crystal & system & functional & remark & Hf 4f7/2 BE (vs. E_vac of the adsorbate-free surface, one-point calibration to experiment) [eV] \\
\hline
hydroxylated (-111) surface of monoclinic HfO2 with 2.3 terminal and 2.3 bridging OH groups per nm² & surface Hf atom (bonded to 6 O, and to O of the adsorbate; 1.5 Å below the adsorbate-free surface's top heavy atom) beside the adsorbed product of the step O-AlMe(OiPr)* + H2O → O-Al(OH)(OiPr)* + CH4 (earlier: AlMe2(OiPr) monomer binds at O-H and loses Me as CH4), coverage 0.76 per nm² & HSE06 ΔSCF on r²SCAN+rVV10 geometries & its lab check passed, but had no case like this; its calibration, in a metal, may not carry over; the product may have lower forms; less sure for a transition metal in a compound & 21.57 \\